1. H absorbed interstitially just under the (100) surface of Mo, 12 H adatoms per cell (15.1 nm⁻²), the most weakly bound one moved to its preferred subsurface site no deeper than 2.15 Å while the rest remain adsorbed: rev-vdW-DF2 largest displacement of a host atom (in the cell, from all its H atoms together) 0.38 Å, strain energy of the host lattice (in the cell, from all its H atoms together) 1.17 eV
2. the transition state for diffusion of S into the Rh(100) surface, 1.7 S atoms/nm², between its most stable site on the surface and that 2.15 to 4.3 Å deep: rev-vdW-DF2 (remark: the saddle leads to a state with a displaced host atom) largest displacement of a host atom 2.05 Å, strain energy of the host lattice 3.46 eV
3. Cl absorbed interstitially just under the (110) surface of W, Cl areal density 1.8 nm⁻², energetically preferred site between 2.15 and 4.3 Å deep: rev-vdW-DF2 (remark: metastable, as a structure with a displaced host atom lies over 1 eV lower) largest displacement of a host atom 0.93 Å, strain energy of the host lattice 5.21 eV
4. subsurface interstitial N under the Co/Si-terminated CoSi(100) surface, 1.3 N atoms/nm², most stable site up to 2.15 Å deep: rev-vdW-DF2 largest displacement of a host atom 0.55 Å, strain energy of the host lattice 1.21 eV
5. O absorbed interstitially beneath the Si-terminated RhSi(011) surface (MnP-type structure), lattice axes b < a < c, O coverage 5.1 nm⁻² (4 atoms per cell), most weakly bound adatom in its most stable site up to 2.15 Å deep, other adatoms remaining on the surface: rev-vdW-DF2 largest displacement of a host atom (in the cell, from all its O atoms together) 1.16 Å, strain energy of the host lattice (in the cell, from all its O atoms together) 3.91 eV
6. saddle-point configuration for an inward C hop at the Ru(10-11) surface, between the most stable absorbed states of C at depths ≤ 2.15 Å and 2.15–4.3 Å, at 1.5 atoms/nm²: rev-vdW-DF2 largest displacement of a host atom 0.50 Å, strain energy of the host lattice 1.93 eV
7. C49-TiSi₂(021), Si termination, with H in a subsurface interstitial site, axes a < c < b, 1.2 H atoms/nm², most stable site 2.37 to 4.73 Å deep: rev-vdW-DF2 (remark: the real surface would probably be partly covered by its own adatoms) largest displacement of a host atom 0.19 Å, strain energy of the host lattice 0.19 eV
8. TS for inward diffusion of F at Si-terminated NiSi₂(111), most weakly bound F adatom at a coverage of 5.9 atoms/nm² (3 per cell), the rest remaining adsorbed, between its most stable surface site and its most stable subsurface site within 2.58 Å of the surface: rev-vdW-DF2 (remark: a whole plane shifted sideways, so it may depend on the slab's size; the saddle leads to a state with another adatom moved) largest displacement of a host atom (in the cell, from all its F atoms together) 0.95 Å, strain energy of the host lattice (in the cell, from all its F atoms together) 1.86 eV
9. interstitial F in the subsurface of Al/Ir-terminated IrAl(110), 3 F adatoms per cell (5.9 nm⁻²), the most weakly bound one moved to its preferred subsurface site no deeper than 2.15 Å while the rest remain adsorbed: rev-vdW-DF2 (remark: a whole plane shifted sideways, so it may depend on the slab's size) largest displacement of a host atom (in the cell, from all its F atoms together) 0.60 Å, strain energy of the host lattice (in the cell, from all its F atoms together) 2.39 eV